With transition-state theory on r2SCAN+rVV10, we obtain for the reaction Ru(PhEt)(Et-chd) → Ru(PhEt)* + Et-chd (Ru(PhEt)(Et-chd) = (1-ethyl-1,4-cyclohexadiene)(ethylbenzene)ruthenium) at a full inhibitor layer of (dimethylamino)trimethylsilane (bound by SiMe3(NMe2) + H* → SiC3H9* + C2H7N; 2.8 per nm²) on amorphous SiO2 with 4.1 OH per nm² (1.45 nm² cell, gas at 10 Pa) (remark: not checked against measurements; a higher saddle may lie on the way; crowded by its periodic images; from a constrained structure, not a true saddle; one patch of a glass that a learned potential made; other bonds change too; the constraint may raise the top; the slab has a lower form; the top is only rough; with estimated vibrations) a log10 of the net rate per site in s⁻¹, ignoring competing reactions (150 °C) of -43.2, a log10 of the net rate per site in s⁻¹, ignoring competing reactions (250 °C) of -35.4 and a log10 of the net rate per site in s⁻¹, ignoring competing reactions (350 °C) of -30.0.
With transition-state theory on HSE06-D3(BJ)//r2SCAN+rVV10, we obtain for the reaction N-H* + RuCp2 → N-Ru(C5H5)* + CpH (RuCp2 = bis(cyclopentadienyl)ruthenium) on β-Si3N4(0001) with 6.0 OH and 6.0 NH per nm² (1.50 nm² cell, gas at 10 Pa) (remark: r2SCAN+rVV10 missed its lab check on sticking probabilities; a higher saddle may lie on the way; a lower path may exist; a structure isn't fully relaxed; the slab has a lower form; with estimated vibrations) a log10 of the net rate per site in s⁻¹, ignoring competing reactions (150 °C) of -26.2, a log10 of the net rate per site in s⁻¹, ignoring competing reactions (250 °C) of -21.2, a log10 of the net rate per site in s⁻¹, ignoring competing reactions (350 °C) of -17.8 and a log10 of the net rate per site in s⁻¹, ignoring competing reactions (450 °C) of -15.4.